Simulation summary

Sc2TiSiO7 (Cm), (010) surface, 8.8 Å film; rigid-ion Morse (force field); E_surf 1.5 J/m^2
chromium dioxide (CrO₂), slab cut parallel to the (100) plane, ~9 Å thick, outermost O replaced by S; PBEsol; average distance from each atom to its closest neighbor 1.890 Å; vertical height h between the lowest and highest atoms 9.612 Å; minimum distance d_min from a substitution site to any atom in the rest of the slab 2.239 Å
L12 Ni₃Fe, Zn dopant on a Fe site (Zn_Fe), 25% Zn doping; LDA; average DOS within approximately ±0.4 eV of the Fermi level 0.838 states/eV per atom; spin polarization ratio near the Fermi energy -45.54 %; total spin moment per cell 14.81 μB; maximum atom-resolved spin moment 2.716 μB
IrPtGeSi (Pmn21); PBEsol; formation enthalpy -0.6 eV atom⁻¹